Task: estimate the r2SCAN+rVV10 on rescaled PBEsol geometries result for the densely packed step exposing a triangular microfacet (step B) on the (111) facet of iridium [Fm-3m, no. 225] (non-reconstructed (221) vicinal slab, 1 ML step height, 7.8 Å terrace width) (remark: this method missed its lab check).
Answer: step formation energy per period 655 meV and step formation energy per length 240.6 meV/Å

Q: What does transition-state theory with Eckart tunneling on r2SCAN-D4//ωB97X-D3(BJ) (ωB97X-V for some structures) give for MoCl4 + SiHCl3 → Mo(SiCl3)Cl3 + HCl (silylation, gas phase) (remark: not checked against measurements)?
A: The log10 of the rate constant in cm³ molecule⁻¹ s⁻¹ (100 °C, high-pressure limit) is -33.5, the log10 of the rate constant in cm³ molecule⁻¹ s⁻¹ (200 °C, high-pressure limit) is -29.5, the log10 of the rate constant in cm³ molecule⁻¹ s⁻¹ (300 °C, high-pressure limit) is -26.8 and the log10 of the rate constant in cm³ molecule⁻¹ s⁻¹ (400 °C, high-pressure limit) is -24.9.

Task: estimate the HSE06-D3(BJ)//r2SCAN+rVV10 result for SiH2Cl2 adsorbed on Cl-terminated Si0.5Ge0.5(100)-(2×1) (one Cl per dimer atom) (supercell area of 1.22 nm²) (remark: not checked against measurements; one random arrangement of the alloy).
Answer: molecular adsorption energy (negative if bound) -0.31 eV

Q: What does DD-RSH-CAM give for interstitial titanium in B4 zinc monoxide (remark: this charge state isn't settled)?
A: The distance from the Ti atom to its nearest neighbour, O (charge +4) is 1.79 Å and the distance from the Ti atom to its nearest neighbour, O (charge +3) is 1.86 Å.

Q: What does PBEsol on rescaled r2SCAN geometries give for vacancy-trapped nitrogen in columbium [Im-3m, no. 229] (vacancy creation plus N insertion beside 6 Nb, NH3 dissociating to supply N and give off H2) (remark: not checked against measurements)?
A: The solution energy (without zero-point energy) is 1.07 eV and the solution energy (with zero-point energy from r2SCAN) is 0.66 eV.

Q: What does ωB97M-V without VV10//ωB97X-D3(BJ) give for gaseous BaMe2 (name: dimethylbarium) (remark: not checked against measurements)?
A: The mean static electronic polarizability is 12.1 Å³.

Task: estimate the HSE06 (partly with r2SCAN force constants) + T-matrix and Boltzmann transport result for hafnium-site silicon in monoclinic hafnium(IV) oxide (1×10²⁰ cm⁻³ neutral defects, Si displaced from the lattice site after relaxation) (remark: the same calculation in r2SCAN missed its lab check; the host's anharmonic force constants fit less well than usual).
Answer: mean phonon-defect scattering rate from the force-constant change alone (1.5 THz) 14 ns⁻¹, mean phonon-defect scattering rate from the force-constant change alone (2 THz) 86 ns⁻¹, mean phonon-defect scattering rate from the force-constant change alone (3 THz) 95 ns⁻¹, mean phonon-defect scattering rate from the force-constant change alone (4 THz) 97 ns⁻¹, mean phonon-defect scattering rate from the force-constant change alone (6 THz) 110 ns⁻¹ and mean phonon-defect scattering rate from the force-constant change alone (8 THz) 150 ns⁻¹

Task: estimate the r2SCAN-D4//ωB97X-D3(BJ) result for gaseous AsH(NH2) (name: amidohydridoarsenic) (remark: not checked against measurements).
Answer: vertical ionization energy 7.71 eV, adiabatic ionization energy 7.51 eV, vertical electron affinity 0.17 eV, adiabatic electron affinity 0.69 eV and anion vertical detachment energy 0.99 eV

Task: estimate the r2SCAN+rVV10//rev-vdW-DF2 result for AlH(CH3)Br on Al/Sc-terminated Al3Sc(111) (remark: the same calculation in rev-vdW-DF2 missed its lab check; some starts fell apart, so it may be short-lived).
Answer: adsorption energy (negative if bound) -1.95 eV and formation energy (against Al(s), HBr(g), CH4(g) and H2(g)) -1.90 eV

Q: What does detailed balance with unit sticking on RPBE//rev-vdW-DF2 give for Al(CH3)F2 adsorbed on the Ru (0001) facet (remark: the same calculation in rev-vdW-DF2 missed its lab check on binding energies; some starts fell apart, so it may be short-lived)?
A: The log10 of the desorption rate constant in s⁻¹ (200 °C) is 11.4, the log10 of the desorption rate constant in s⁻¹ (300 °C) is 12.3 and the log10 of the desorption rate constant in s⁻¹ (400 °C) is 13.0.

Task: estimate the rev-vdW-DF2 result for gaseous Ru(C11H16)(acac)2 (C11H16 has SMILES CC1=CCC2CC1CC=C2C) (from the crystal with space group C2/c, 4 formula units per primitive cell).
Answer: dipole moment 1.63 D, mean Ru-O bond length 2.070 Å and mean Ru-C bond length 2.209 Å

Q: What does r2SCAN+rVV10 give for the reaction OH* + EtSH → SEt* + H2O (surface group's replacement) on hydroxylated monoclinic ZrO2(-111) with 4.5 bridging OH/nm² (surface supercell of 1.33 nm²) (remark: the product isn't quite the equation's)?
A: The zero-point correction to the reaction energy (from the separated reactants to the separated products) is 0.01 eV.

Q: What does HISS give for zinc-site tin in cubic zinc monosulfide (spin magnetic moments of 0 and 1 μB in charge states +2 and +1, respectively)?
A: The mass-weighted displacement ΔQ between the charge states (+2/+1) is 2.29 amu^½ Å and the largest displacement of an atom between the charge states (+2/+1) is 0.15 Å.

Task: estimate the r2SCAN meta-GGA result for interstitial N at the metastable form of the coincidence interface of C54 TiSi2(001) with N-terminated TiN(111) (1.38 nm² per solute atom, 7:19 coincidence of surface unit cells, 4.2° in-plane rotation, strain in TiN of -3.1% and -3.6%, a-axis shortest and c-axis longest) (remark: this method missed its lab check; an idealized interface, with no sites tried inside the TiN; the clean interface may be only metastable; the fracture surfaces are metastable; the host has moments that may be an artifact; the conductor would break within itself first).
Answer: Rice-Wang change in the work of separation per solute atom (negative if embrittling) (solute on the TiN fracture surface) 1.40 eV and change in the work of separation per area (solute on the TiN fracture surface) 0.16 J/m²

Task: estimate the PBE0-D3(BJ) result for the gas-phase reaction WEt5 → WEt4 + Et.
Answer: W-C distance to the leaving ligand in the reactant 2.153 Å, total Wiberg-Mayer bond order to the leaving ligand 0.85, relaxed force constant of the bond that breaks 209 N/m, Bader charge on the leaving ligand in the reactant -0.32 e and electronic dissociation energy to unrelaxed fragments 275 kJ/mol

Task: estimate the one-shot HSE06 on r2SCAN+rVV10 orbitals and geometries result for a free-standing fluorite-type CeO2 (Fm-3m) nanosheet with (100) faces and 6 cation layers (each surface carrying 3 added H2O per 29 Å²) (remark: not checked against measurements; some molecules are loosely bound and turn easily; sensitive to the arrangement of H; one-shot gaps come out too wide in this compound; the k-mesh can miss a band edge).
Answer: electron affinity (from the bulk band edge, face with the higher vacuum level) 3.10 eV and electron affinity (from the bulk band edge, face with the lower vacuum level) 2.82 eV

Q: What does PBE0-D3(BJ)/SMD//B3LYP-D4 give for the aqueous oxidation of the Si-Si bond of Si(OH)3-SiH3 (a cluster model of silicon) by H2O2 (no further explicit waters, etchant at 1 mol/L, multistep oxidation) (remark: this method missed its lab check; the change with temperature is unreliable)?
A: The log10 of the Eyring rate per bond in s⁻¹ (80 °C, 1 mol/L of etchant) is -6.4.

Q: What does PBEsol + non-self-consistent spin-orbit coupling on rescaled r2SCAN geometries give for a free-standing 3.08 nm thick (10-10) film of MoP [P-6m2] (22 atomic layers, unlike faces with the top one P-terminated, 300 K, current along [1-210]) (remark: not checked against measurements)?
A: The ballistic conductance per width is 21.4 G₀/nm, the ballistic conductance per cross-sectional area is 0.543 ×10¹⁵ S/m², the ratio to the bulk's ballistic conductance per area is 0.865 and the ratio to the bulk's conductivity (at the same constant relaxation time) is 0.704.

Task: estimate the r2SCAN meta-GGA result for oxygen vacancy in 5:1:6 amorphous In-Ga-Zn oxide (In:Ga:Zn cation ratio) (average of (1 In, 1 Ga, 2 Zn)-coordinated O sites) (remark: a learned potential made the glass; not checked against measurements).
Answer: energy relative to the average O site (charge +2) 0.14 eV

Task: estimate the HSE06 hybrid DFT result for interstitial tantalum in tetraboron carbide [Cm, no. 8].
Answer: distance from the Ta atom to its nearest neighbour, C (charge +3) 1.96 Å, distance from the Ta atom to its nearest neighbour, C (charge +1) 1.98 Å, distance from the Ta atom to its nearest neighbour, B (charge -1) 2.07 Å and distance from the Ta atom to its nearest neighbour, B (charge -3) 2.01 Å

Q: What does HSE06 on r2SCAN+rVV10 geometries give for tetragonal (P42/nmc) ZrO2 with Y on 6.25% of the cation sites, compensating vacancies on 1.56% of the O sites and uncompensated vacancies on 1.56% of the O sites (stress-free, one quasi-random Zr30Y2O62 cell) (remark: the same calculation in r2SCAN+rVV10 missed its lab check)?
A: The energy relative to the polar Pca21 phase is -3.1 meV per formula unit.

Q: What does HSE06 ΔSCF give for a C atom (bonded to 1 H at 1.09 Å and 3 Si at 1.86 to 1.88 Å; 0.9 Å into the 4H-SiC from the interface at the C face (000-1) of 4H-SiC) in a stack of Al2O3 on 4H-SiC(0001) (remark: atoms' shifts narrowly missed their lab check; one small model of the interface)?
A: The core-level C 1s binding-energy shift (relative to the mean line inside the 4H-SiC) is 0.37 eV.

Task: estimate the r2SCAN meta-GGA result for the intrinsic SF on (111) in zinc telluride [F-43m, no. 216] (2×10²⁰ h⁺/cm³ in the valence band).
Answer: expansion normal to the fault 0.042 Å

Q: What does binary-encounter-Bethe (BEB) theory on Hartree-Fock orbitals with an ωB97M-V threshold give for gaseous AlCl2(SMe) (name: dichloro(methanethiolato)aluminium) (remark: not checked against measurements)?
A: The peak total electron-impact ionization cross section is 14.9 Å² and the electron energy at the peak of the ionization cross section is 68 eV.